Computed values

| Compound | Symmetry | System | Theory | Remark | Migration energy E_m [eV] |
|---|---|---|---|---|---|
| tantalum | Im-3m | hop of a single Zr impurity into an adjacent Ta vacancy, hop length 2.86 Å, hop vector (0.5, 0.5, 0.5) in units of the lattice vectors a, b, c | r2SCAN meta-GGA | not checked against measurements | 0.46 |
| palladium monosilicide | Pnma | jump of one matrix silicon atom into an adjacent vacant silicon site, hop length 3.61 Å, hop vector (0.15, -0.5, -0.5) in units of the lattice vectors a, b, c | r2SCAN meta-GGA | not checked against measurements | 1.09 |
| copper | Fm-3m | hop of a single In impurity into an adjacent Cu vacancy, hop length 2.53 Å, hop vector (0, 0.5, 0.5) in units of the lattice vectors a, b, c | RPBE | not checked against measurements | 0.32 |
| Ru | P63/mmc | jump of one solute In atom into a neighboring Ru vacancy, 2.64 Å jump with fractional vector 0.33, 0.67, 0.5 | DFT (PBEsol) | not checked against measurements | 0.91 |
| zirconium trialuminide | I4/mmm | jump of one matrix aluminum atom into an adjacent vacant aluminum site, tI16 Al3Zr-type cell, Al on 4d to an equivalent Al position, separation 2.83 Å, jump vector (-0.5, -0.5, 0) in units of the lattice vectors | RPBE | not checked against measurements | 0.57 |
| ScSi | Cmcm | jump of one host Sc atom into a neighboring Sc vacancy, 3.31 Å jump with fractional vector 0, 0.28, -0.5 | DFT (PBEsol) | not checked against measurements | 2.85 |
| LuSi | Cmcm | jump of one host Lu atom into a neighboring Lu vacancy, 3.43 Å jump with fractional vector 0, -0.28, -0.5 | RPBE | not checked against measurements | 2.76 |
| molybdenum | Im-3m | hop of a single Sn impurity into an adjacent Mo vacancy, hop length 2.73 Å, hop vector (0.5, 0.5, 0.5) in units of the lattice vectors a, b, c | r2SCAN meta-GGA | not checked against measurements | 0.60 |
| pentatungsten trisilicide | I4/mcm | jump of one matrix tungsten atom into an adjacent vacant tungsten site, W(16k) → equivalent W site, jump distance 2.87 Å, fractional displacement (0.15, 0, -0.5) | RPBE | not checked against measurements | 3.16 |
| yttrium monosilicide | Cmcm | jump of one matrix silicon atom into an adjacent vacant silicon site, hop length 2.5 Å, hop vector (0, -0.15, -0.5) in units of the lattice vectors a, b, c | RPBE | not checked against measurements; not relaxed in its magnetic state | 0.81 |
| Ir | Fm-3m | jump of one solute Al atom into a neighboring Ir vacancy, 2.72 Å jump with fractional vector 0, 0.5, 0.5 | DFT (PBEsol) | not checked against measurements | 0.70 |
| cobalt monosilicide | P2_13 | jump of one matrix silicon atom into an adjacent vacant silicon site, hop length 2.71 Å, hop vector (-0.19, 0.31, 0.5) in units of the lattice vectors a, b, c | RPBE | not checked against measurements; not relaxed in its magnetic state | 0.91 |
| zirconium monosilicide | Cmcm | jump of one matrix silicon atom into an adjacent vacant silicon site, hop length 2.44 Å, hop vector (0, -0.16, -0.5) in units of the lattice vectors a, b, c | RPBE | not checked against measurements | 0.69 |
| Al3Ti | I4/mmm | jump of one host Ti atom into a neighboring Ti vacancy, 3.83 Å jump with fractional vector 0, -1, 0, D022 structure | RPBE | not checked against measurements; another atom leaves its site on the way | 5.24 |
| calcium disilicide | R-3m | jump of one matrix silicon atom into an adjacent vacant silicon site, Si(6c) → Si(6c) jump between equivalent sites, d = 3.87 Å, fractional displacement (0, 1, 0), site with nearest neighbor Si at 2.43 Å | DFT (PBEsol) | not checked against measurements; the jump passes through an intermediate minimum | 1.20 |
| Al3Zr4 | P6/mmm | jump of one matrix aluminum atom into an adjacent vacant aluminum site, hop length 2.72 Å, hop vector (0.5, 0.5, 0) in units of the lattice vectors a, b, c | r2SCAN meta-GGA | not checked against measurements | 1.21 |
| aluminum | Fm-3m | hop of a single Cu impurity into an adjacent Al vacancy, hop length 2.83 Å, hop vector (0, 0.5, 0.5) in units of the lattice vectors a, b, c | RPBE | not checked against measurements | 0.47 |
| Nb | Im-3m | jump of one solute Si atom into a neighboring Nb vacancy, 2.86 Å jump with fractional vector 0.5, 0.5, 0.5 | r2SCAN meta-GGA | not checked against measurements | 0.85 |
| iridium monosilicide | Pnma | jump of one matrix silicon atom into an adjacent vacant silicon site, hop length 2.71 Å, hop vector (-0.36, -0.5, -0.13) in units of the lattice vectors a, b, c | DFT (PBEsol) | not checked against measurements; the crystal distorts easily, so it may depend on the cell; may depend on the cell's size | 1.15 |
| titanium disilicide | Cmcm | jump of one matrix silicon atom into an adjacent vacant silicon site, Si(4c) → Si(4c) jump between equivalent sites, d = 2.38 Å, fractional displacement (0, 0.12, 0.5), site with nearest neighbor Si at 2.38 Å | r2SCAN meta-GGA | not checked against measurements | 0.27 |
| silver | Fm-3m | hop of a single Zn impurity into an adjacent Ag vacancy, hop length 2.9 Å, hop vector (0, 0.5, 0.5) in units of the lattice vectors a, b, c | r2SCAN meta-GGA | not checked against measurements | 0.36 |
| HfAl | Cmcm | jump of one host Al atom into a neighboring Al vacancy, 4.27 Å jump with fractional vector 0, 0, 1 | DFT (PBEsol) | not checked against measurements; another atom leaves its site on the way | 5.10 |